r2SCAN+rVV10 gives BaCdBi2 (I4/mmm) a mass density of 8.29 g cm⁻³, an energy relative to competing phases of -16 meV/atom, a cohesive energy of 2.83 eV per atom and a density of states at the Fermi energy of 0.16 per eV per atom. Experiment gives BaCdBi2 (I4/mmm) a density of 8.27 g/cm³ (SrZnBi2 type, single crystal, X-ray density, X-ray diffraction). optB86b-vdW predicts that NbS2Cl2 (C2/m) has a mass density of 3.51 g cm⁻³ and an energy relative to competing phases of -43 meV/atom. Experiment gives it a density of 3.45 g/cm³ (monoclinic, X-ray density). r2SCAN+D4 gives GaTeI (Pnma) a mass density of 5.07 g cm⁻³ and an energy relative to competing phases of -37 meV/atom. When GaTeI (phase not stated) is measured, the density is 4.75 g/cm³. r2SCAN gives LiCdGa (P-6m2) a mass density of 5.62 g cm⁻³, a cohesive energy of 2.02 eV per atom and a density of states at the Fermi energy of 0.233 per eV per atom. r2SCAN gives Li2ReRu2Rh3 (P-6m2) a mass density of 10.78 g cm⁻³, an energy relative to competing phases of 68 meV/atom, a cohesive energy of 5.03 eV per atom and a density of states at the Fermi energy of 0.90 per eV per atom. r2SCAN+rVV10 gives BiSnSe (P-3m1) a mass density of 7.30 g cm⁻³, an energy relative to competing phases of 73 meV/atom, a cohesive energy of 3.15 eV per atom and a density of states at the Fermi energy of 0.08 per eV per atom. r2SCAN predicts that ZrCu2P2 (P-3m1) has a mass density of 6.04 g cm⁻³, a cohesive energy of 4.83 eV per atom and a density of states at the Fermi energy of 0.113 per eV per atom. r2SCAN+rVV10 gives Sr3Zn3As4 (I-43d) a mass density of 5.57 g cm⁻³, an energy relative to competing phases of 200 meV/atom and a cohesive energy of 3.10 eV per atom. r2SCAN gives SiICl (C2/m) a mass density of 2.99 g cm⁻³, an energy relative to competing phases of 66 meV/atom and a cohesive energy of 3.13 eV per atom. PBE gives Pd2TeI2 (P-6m2) a mass density of 6.28 g cm⁻³, an energy relative to competing phases of 9 meV/atom, a cohesive energy of 2.77 eV per atom and a density of states at the Fermi energy of 0.24 per eV per atom. r2SCAN+rVV10 gives Y2Tl5O2 (I4/mmm) a mass density of 9.92 g cm⁻³, an energy relative to competing phases of 45 meV/atom, a cohesive energy of 4.41 eV per atom and a density of states at the Fermi energy of 0.38 per eV per atom. vdW-DF3-opt2 predicts that Cs2NaGaP2 (Ibam) has a mass density of 4.08 g cm⁻³. In experiments on Cs2NaGaP2 (phase not stated), the density is 4.01 g/cm³ (orthorhombic, X-ray density).